First-principles data

At the r²SCAN+SOC level, the (110) surface of MoCu [P4/mmm] (9.0 Å film) shows a calculated band gap of 0.0 eV.
According to r²SCAN+rVV10, the (10-10) surface of FeAl6Ge2 [P-62m] (17.5 Å film) has a surface energy of 0.9 J/m².
According to GGA-PBEsol, In replacing Fe in a sheet of iron gallium sulfide Fe2Ga2S5 (1 in every 8 substituted) (remark: not the ground state; doubtful: the cells may be in different spin or electronic states, so their differences needn't come from the stated change) has a density of states within about 0.4 eV of the Fermi level of 0.356 states/eV per atom.
At the DD-RSH-CAM level, Cd replacing Ga (site 3 of 7) in ordered Ga0.875Al0.125Te0.25Se0.75 [No. 156] (1 in every 28 substituted) shows a calculated widest gap near the Fermi level of 1.014 eV, a calculated gap between filled and empty levels of 0.382 eV and a largest spin moment on one atom of 0.114 μB.
According to r²SCAN, Ca replacing La (next to 8 Ge and 4 Pt) in lanthanum platinum germanide La2PtGe3 [No. 25] (1 in every 8 substituted) has a density of states within about 0.4 eV of the Fermi level of 0.393 states/eV per atom.
According to GGA-PBEsol, Se replacing S (3-fold site) in potassium strontium zinc sulfide K2SrZn2S4 [No. 12] (1 in every 24 substituted) has a substitution energy of 0.2 eV.
At the HSE06 level, Zr replacing Ta in tin bismuth tantalum oxide Sn2BiTaO6 [No. 146] (1 in every 4 substituted) shows a calculated widest gap near the Fermi level of 2.695 eV and a calculated gap between filled and empty levels of 0.000 eV.
At the vdW-DF-cx level, a neutral Mo antisite on the Ta site (site 2 of 2) in intermetallic Ta3Mo5 [No. 65] (32-atom simulation cell, Mo-rich chemical potentials) (remark: doubtful: it includes the strain energy of another functional's geometry) shows a formation energy of -0.1 eV.